Simulation summary

According to r2SCAN+rVV10//rev-vdW-DF2, CH3C(CH3)C(CH3)CH3 adsorbed on Al/Ru-terminated RuAl(110) (remark: the same calculation in rev-vdW-DF2 missed its lab check; the slab's lower magnetic state isn't used) has a binding energy to the surface (negative if bound) of -1.35 eV and a ΔEf [CH4(g)/H2(g) reference] of 3.70 eV.

According to RPBE//rev-vdW-DF2, SiCl4 on the Si-terminated RhSi(011) surface (MnP type, axes b < a < c) with a precoverage of 20.2 Rh per nm² (1.58 nm² cell) (remark: the same calculation in rev-vdW-DF2 missed its lab check on clean surfaces) has a binding energy to the surface (negative if bound) of 0.27 eV.

According to rev-vdW-DF2, H2O* on Br-precovered Mo(321), 7.2 Br nm⁻² (1.11 nm² cell) (remark: this method missed its lab check on clean surfaces) has a binding energy to the surface (negative if bound) of -0.70 eV and a shift in adsorption energy vs. the clean surface (positive if weaker) of 0.16 eV.

According to r2SCAN+rVV10, adsorbed SiH3(NiPr2) on the hydroxylated (001) surface of monoclinic HfO2, with 7.6 bridging OH groups per nm² (coverage 0.95 per nm², intact) (remark: not checked against measurements) has a ΔE_ads (negative means binding) of -1.07 eV.

At the HSE06-D3//r2SCAN+rVV10 level, InMe3 adsorbed on chlorinated α-Al2O3(0001), with 5.1 terminal Cl and 5.1 bridging OH per nm² (coverage 0.73 per nm², intact) (remark: not checked against measurements; at best metastable, as a reacted form is lower in r2SCAN+rVV10) shows a ΔE_ads (negative means binding) of -0.58 eV.

At the rev-vdW-DF2 level, Al(iPr-amd)I2 adsorbed on Al/Cu-terminated θ-CuAl2(101) (iPr-amd: N,N'-diisopropylacetamidinate) (remark: this method missed its lab check; some starts fell apart, so it may be short-lived) shows a binding energy to the surface (negative if bound) of -1.34 eV and a formation energy relative to Al(s), CH4(g), NH3(g), HI(g) and H2(g) of 1.91 eV.

At the rev-vdW-DF2 level, NH3 on Ru(0001) + 3.1 Me-amd/nm² precoverage (1.59 nm² cell, Me-amd: N,N'-dimethylacetamidinate) (remark: this method missed its lab check on clean surfaces) shows a binding energy to the surface (negative if bound) of -0.54 eV.

According to RPBE//rev-vdW-DF2, SiH2I2 adsorbed on Ni-terminated δ-Ni2Si(100) (axes b < a < c) precovered with 22.9 Ni per nm² (1.05 nm² cell) (remark: the same calculation in rev-vdW-DF2 missed its lab check on clean surfaces; it may split as it lands) has a binding energy to the surface (negative if bound) of -0.28 eV.

According to RPBE//rev-vdW-DF2, Si2Cl6/NiSi2(111) (Si termination, PF3 precoverage 1.7 nm⁻²) (1.15 nm² cell) (remark: the same calculation in rev-vdW-DF2 missed its lab check on clean surfaces) has a binding energy to the surface (negative if bound) of 0.27 eV and a shift in adsorption energy vs. the clean surface (positive if weaker) of -0.10 eV.

According to rev-vdW-DF2//r2SCAN+rVV10, Si2H6 adsorbed on Si(100)-(2×1) with one NH2 and one H per dimer, all NH2 on the same side of the row (coverage 0.85 per nm², intact) (remark: not checked against measurements; at best metastable, as a reacted form is lower in r2SCAN+rVV10) has a ΔE_ads (negative means binding) of -0.30 eV.

According to r2SCAN+rVV10, HCOOH/Cu(100), clean surface (coverage 0.99 per nm², intact) (remark: this method missed its lab check) has a ΔE_ads (negative means binding) of -0.70 eV.

According to ωB97M-V//r2SCAN+rVV10, Si2Cl6 adsorbed on a free monolayer of WSe2 (coverage 0.66 per nm², intact) (remark: not checked against measurements) has a ΔE_ads (negative means binding) of -0.61 eV.

According to rev-vdW-DF2, CO adsorbed on TiN(111) with F occupying all sites of the next N layer (coverage 1.08 per nm², intact) (remark: not checked against measurements; an idealized termination; a bond of the surface opens) has a ΔE_ads (negative means binding) of 0.40 eV.

At the r2SCAN+rVV10//rev-vdW-DF2 level, H2O2 on acac-precovered Ir(111) (3.1 acac/nm²) (1.61 nm² cell, acac: acetylacetonate) (remark: the same calculation in rev-vdW-DF2 missed its lab check on clean surfaces; the layer has a lower arrangement that the search missed; the search may have missed a lower arrangement of the layer) shows a binding energy to the surface (negative if bound) of -0.57 eV.

According to optB88-vdW//rev-vdW-DF2, MoCl5/Mo3Si(110) (Si termination, N(CH3)2 precoverage 3.0 nm⁻²) (1.35 nm² cell) (remark: the same calculation in rev-vdW-DF2 missed its lab check on clean surfaces; the layer rearranges into a higher form than its reference, and a lower one may exist) has a binding energy to the surface (negative if bound) of -3.19 eV.

According to rev-vdW-DF2, AlH3(N(CH3)3) adsorbed on Al-terminated γ-TiAl(110) precovered with 7.3 Br per nm² (1.37 nm² cell) (remark: this method missed its lab check on clean surfaces; the surface itself rearranges; the layer rearranges into a lower form than its reference; an adsorbed state may be short-lived; it may split as it lands; the layer has a lower arrangement that the search missed; may include a further rebuilding of the surface) has a binding energy to the surface (negative if bound) of -1.97 eV and a shift in adsorption energy vs. the clean surface (positive if weaker) of -0.07 eV.

At the r2SCAN+rVV10//rev-vdW-DF2 level, RhCl3 adsorbed on Rh(111) precovered with 5.0 C2H5 per nm² (1.01 nm² cell) (remark: the same calculation in rev-vdW-DF2 missed its lab check on clean surfaces; an adsorbed state may be short-lived; it may split as it lands; the slab's lower magnetic state isn't used) shows a binding energy to the surface (negative if bound) of -4.18 eV and a shift in adsorption energy vs. the clean surface (positive if weaker) of 1.14 eV.

According to HSE06-D3//r2SCAN+rVV10, RuCp2 adsorbed on α-cristobalite SiO2(101) with 4.9 Si-H per nm² (coverage 0.61 per nm², intact) (remark: not checked against measurements) has a ΔE_ads (negative means binding) of -0.55 eV.

At the ωB97M-V//r2SCAN+rVV10 level, CH4 on the (0001) face of β-Si3N4 carrying 6.0 Si–H and 6.0 NH per square nanometre (coverage 0.67 per nm², intact) (remark: not checked against measurements) shows a ΔE_ads (negative means binding) of -0.20 eV.

At the optB88-vdW//rev-vdW-DF2 level, Ti(CH3)Cl3 adsorbed on Al-terminated Al3Ti(110) precovered with 3.6 CH3CH(CH2)CH3 per nm² (1.4 nm² cell) (remark: the same calculation in rev-vdW-DF2 missed its lab check on clean surfaces) shows a binding energy to the surface (negative if bound) of -0.77 eV.

According to ωB97M-V//r2SCAN+rVV10, SiMe3Cl adsorbed on diamond(111), with one H on each top C atom (coverage 1.14 per nm², intact) (remark: not checked against measurements) has a ΔE_ads (negative means binding) of -0.41 eV.

According to r2SCAN+rVV10//rev-vdW-DF2, Cl atom on the mixed Al/Ni-terminated NiAl(110) surface bearing 7.5 CH3/nm² (0.94 nm² cell) (remark: the same calculation in rev-vdW-DF2 missed its lab check on clean surfaces; the layer has a lower arrangement that the search missed) has a binding energy to the surface (negative if bound) of -3.81 eV and a shift in adsorption energy vs. the clean surface (positive if weaker) of -0.36 eV.

At the r2SCAN+rVV10 level, HCOOH on Si0.5Ge0.5(100) with Si–OH and Ge–H on every dimer, arranged on alternate sides of the row (coverage 0.82 per nm², intact) (remark: not checked against measurements; one random arrangement of the alloy) shows a ΔE_ads (negative means binding) of -0.82 eV.

At the rev-vdW-DF2 level, Al(dmap)(CH3)2 adsorbed on Al/Cu-terminated η2-CuAl(001) (axes b < c < a) (dmap: 1-dimethylamino-2-propoxide) (remark: this method missed its lab check) shows a binding energy to the surface (negative if bound) of -1.91 eV and a formation energy relative to Al(s), CH4(g), H2O(g), NH3(g) and H2(g) of 2.31 eV.

At the HSE06-D3//r2SCAN+rVV10 level, adsorbed MoOCl4 on a bare monoclinic ZrO2 (-111) surface (coverage 0.75 per nm², intact) (remark: not checked against measurements; partly dissociated, with a bond stretched by over 18%) shows a ΔE_ads (negative means binding) of -3.43 eV.

According to ωB97M-V//r2SCAN+rVV10, CoCp2 adsorbed on hydroxylated wurtzite ZnO(0001), with 5.6 bridging OH per nm² (coverage 0.92 per nm², intact) (remark: not checked against measurements; the slab has an unscreened polarization field; at best metastable, as a reacted form is lower in r2SCAN+rVV10) has a ΔE_ads (negative means binding) of -0.78 eV.

According to rev-vdW-DF2, WOCl4 on Si-terminated tetragonal WSi2(112) with 18.5 preadsorbed W atoms per nm² (1.24 nm² cell) (remark: this method missed its lab check on clean surfaces; an adsorbed state may be short-lived; it may split as it lands; the layer is metastable) has a binding energy to the surface (negative if bound) of -7.32 eV.

At the RPBE//rev-vdW-DF2 level, the cyclic fragment cyclo[CH2CH2CH2CH2CH2] adsorbed at the Mo/Si-terminated (110) facet of tetragonal MoSi2 (remark: the same calculation in rev-vdW-DF2 missed its lab check) shows a binding energy to the surface (negative if bound) of 0.19 eV and a ΔEf [CH4(g)/H2(g) reference] of 4.30 eV.

According to RPBE//rev-vdW-DF2, SiH2I2 on I-covered, Si-terminated TiSi2(111) (C54 phase, I coverage 5.9 nm⁻²) (1.36 nm² cell) (remark: the same calculation in rev-vdW-DF2 missed its lab check on clean surfaces; the layer has a lower arrangement that the search missed) has a binding energy to the surface (negative if bound) of 0.49 eV.

According to r2SCAN+rVV10//rev-vdW-DF2, SiH4/Si-terminated NbSi2(10-12) with an Cl precoverage of 9.1 nm⁻² (1.53 nm² cell) (remark: the same calculation in rev-vdW-DF2 missed its lab check on clean surfaces; the surface itself rearranges; an adsorbed state may be short-lived; the layer has a lower arrangement that the search missed; the search may have missed a lower arrangement of the layer; may include a further rebuilding of the surface) has a binding energy to the surface (negative if bound) of -0.25 eV.

At the ωB97M-V//r2SCAN+rVV10 level, BCl3 on unterminated 4H-SiC(11-20) (coverage 0.93 per nm², intact) (remark: the same calculation in r2SCAN+rVV10 missed its lab check; at best metastable, as a reacted form is lower in r2SCAN+rVV10) shows a ΔE_ads (negative means binding) of -3.31 eV.

According to ωB97M-V//r2SCAN+rVV10, InMe3 adsorbed on amorphous Ta2O5 with 4.7 OH per nm² (coverage 0.79 per nm², intact) (remark: not checked against measurements; partly dissociated, with a bond stretched by over 18%; distant slab atoms move, so it may depend on the cell's size; one small patch, and a learned potential made the glass; the surface is metastable, as it has a lower form) has a ΔE_ads (negative means binding) of -1.29 eV.